DFT results

V_O + F near the interface of a-La2O3 on a-SiO2, at a depth of 0.5 Å in amorphous La2O3 from interface 1; TASK (remark: one site in one model; a metastable level in HSE06; includes a wider rearrangement of the stack; the same calculation in HSE06 missed its lab check); transition level above valence band of amorphous La2O3 (+1/0) 4.41 eV; transition level above valence band of amorphous La2O3 (0/-1) 2.18 eV